According to PET-OMat-S (machine-learned potential), Ti2GaAl in Pmmm, #47 has a lowest zone-center optical phonon frequency (negative if imaginary) of 135.2 1/cm.